- CsTiSnCl<sub>6</sub> (C2, No. 5): r2SCAN+U+rVV10 sizes of spin moments (with spin-orbit coupling, Ti) 0.83 μB, net spin moment (with spin-orbit coupling) 1.00 μB per formula unit
- Pu<sub>2</sub>Zn<sub>17</sub> (R-3m, No. 166): r2SCAN meta-GGA sizes of spin moments (with spin-orbit coupling, Pu) 4.78 μB
- Cu2NpRuO8 (Cmmm): r2SCAN+U sizes of spin moments (with spin-orbit coupling, Cu) 0.66 μB, sizes of spin moments (with spin-orbit coupling, Np) 0.87 μB, net spin moment (with spin-orbit coupling) 0.93 μB per formula unit
- FrCmS<sub>2</sub> (R-3m, No. 166): r2SCAN+rVV10 sizes of spin moments (with spin-orbit coupling, Cm) 6.54 μB
- CsPtF<sub>6</sub> (R-3m, No. 166): r2SCAN meta-GGA sizes of spin moments (with spin-orbit coupling, Pt) 0.21 μB, net spin moment (with spin-orbit coupling) 0.53 μB per formula unit
- Yb<sub>3</sub>GaC (Pm-3m, No. 221): r2SCAN meta-GGA sizes of spin moments (with spin-orbit coupling, Yb) 0.30 μB, sizes of spin moments (with spin-orbit coupling, Ga) 0.21 μB, sizes of spin moments (with spin-orbit coupling, C) 0.10 μB, net spin moment (with spin-orbit coupling) 1.49 μB per formula unit
- Tl<sub>5</sub>Mn<sub>3</sub>Cl<sub>12</sub> (P-62m, No. 189): r2SCAN+U+rVV10 sizes of spin moments (with spin-orbit coupling, Mn) 4.44 μB, net spin moment (with spin-orbit coupling) 14.20 μB per formula unit
- Na<sub>3</sub>Tl<sub>3</sub>VCl<sub>8</sub> (R-3m, No. 166): r2SCAN+U+rVV10 sizes of spin moments (with spin-orbit coupling, V) 2.53 μB, net spin moment (with spin-orbit coupling) 3.00 μB per formula unit
- LaCeSbBr<sub>2</sub> (P3m1, No. 156): r2SCAN+rVV10 sizes of spin moments (with spin-orbit coupling, Ce) 1.07 μB, net spin moment (with spin-orbit coupling) 1.12 μB per formula unit
- Cs3UF8 (P63mc, No. 186): r2SCAN+U sizes of spin moments (with spin-orbit coupling, U) 0.78 μB, net spin moment (with spin-orbit coupling) 0.91 μB per formula unit
- YCoSb (Pnma, No. 62): r2SCAN meta-GGA sizes of spin moments (with spin-orbit coupling, Co) 1.32 μB, net spin moment (with spin-orbit coupling) 0.99 μB per formula unit
- CsIn<sub>2</sub>NpBr<sub>6</sub> (R3, No. 146): r2SCAN+rVV10 sizes of spin moments (with spin-orbit coupling, Np) 3.62 μB, net spin moment (with spin-orbit coupling) 3.88 μB per formula unit
- Ra3CoO5 (I4/mcm): r2SCAN+U sizes of spin moments (with spin-orbit coupling, Co) 2.95 μB
- BaAgVTe<sub>3</sub> (P2<sub>1</sub>/m, No. 11): r2SCAN+rVV10 sizes of spin moments (with spin-orbit coupling, V) 2.21 μB, net spin moment (with spin-orbit coupling) 2.09 μB per formula unit
- CsSnVBr<sub>6</sub> (P312, No. 149): r2SCAN+U+rVV10 sizes of spin moments (with spin-orbit coupling, Sn) 0.17 μB, sizes of spin moments (with spin-orbit coupling, V) 2.40 μB
- Li<sub>2</sub>PaSe<sub>3</sub> (Immm, No. 71): r2SCAN meta-GGA sizes of spin moments (with spin-orbit coupling, Pa) 0.90 μB
- Ni4Ir2GaSi (P-4m2): r2SCAN meta-GGA sizes of spin moments (with spin-orbit coupling, Ir) 0.26 μB, net spin moment (with spin-orbit coupling) 2.55 μB per formula unit
- TlCuCoCl<sub>4</sub> (I-4, No. 82): r2SCAN+U+rVV10 sizes of spin moments (with spin-orbit coupling, Co) 2.57 μB, net spin moment (with spin-orbit coupling) 3.00 μB per formula unit
- Co<sub>5</sub>RhIr<sub>6</sub> (Immm, No. 71): r2SCAN meta-GGA sizes of spin moments (with spin-orbit coupling, Rh) 0.32 μB
- K<sub>2</sub>UZr<sub>2</sub>Se<sub>6</sub> (C2/m, No. 12): r2SCAN+rVV10 sizes of spin moments (with spin-orbit coupling, U) 2.26 μB, sizes of spin moments (with spin-orbit coupling, Zr) 0.28 μB
- Ba<sub>2</sub>ZrWO<sub>6</sub> (I4/mmm, No. 139): r2SCAN+U sizes of spin moments (with spin-orbit coupling, W) 0.85 μB
- Th<sub>4</sub>NpS<sub>10</sub> (I4/m, No. 87): r2SCAN meta-GGA sizes of spin moments (with spin-orbit coupling, Np) 2.82 μB
- CsPu2Cl5 (Immm): r2SCAN+rVV10 sizes of spin moments (with spin-orbit coupling, Pu) 5.19 μB, net spin moment (with spin-orbit coupling) 11.74 μB per formula unit
- Rb<sub>2</sub>Pu<sub>2</sub>O<sub>5</sub> (P4/mmm, No. 123): r2SCAN+U sizes of spin moments (with spin-orbit coupling, Pu) 3.29 μB
- NaTlMnCl<sub>4</sub> (P2<sub>1</sub>/m, No. 11): r2SCAN+U+rVV10 sizes of spin moments (with spin-orbit coupling, Mn) 4.29 μB
- U<sub>2</sub>PtAl<sub>3</sub> (P6<sub>3</sub>/mmc, No. 194): r2SCAN meta-GGA sizes of spin moments (with spin-orbit coupling, U) 1.37 μB, net spin moment (with spin-orbit coupling) 3.52 μB per formula unit
- LiScPu2O8 (Cmmm, No. 65): r2SCAN meta-GGA sizes of spin moments (with spin-orbit coupling, Pu) 1.79 μB
- Ta<sub>3</sub>Fe (P4/mmm, No. 123): r2SCAN meta-GGA sizes of spin moments (with spin-orbit coupling, Fe) 1.71 μB
- Ca3Np2PuN6 (C2/m, No. 12): r2SCAN meta-GGA sizes of spin moments (with spin-orbit coupling, Np) 2.42 μB, sizes of spin moments (with spin-orbit coupling, Pu) 3.71 μB, sizes of spin moments (with spin-orbit coupling, N) 0.14 μB, net spin moment (with spin-orbit coupling) 9.58 μB per formula unit
- Bi<sub>2</sub>NiRhO<sub>8</sub> (P2/m, No. 10): r2SCAN+U sizes of spin moments (with spin-orbit coupling, Ni) 1.64 μB, sizes of spin moments (with spin-orbit coupling, Rh) 0.50 μB
- Cu<sub>3</sub>AuF<sub>8</sub> (P-1, No. 2): r2SCAN+U sizes of spin moments (with spin-orbit coupling, Cu) 0.78 μB, sizes of spin moments (with spin-orbit coupling, Au) 0.53 μB
- Na2TlGdO4 (Fmmm): r2SCAN meta-GGA sizes of spin moments (with spin-orbit coupling, Gd) 6.80 μB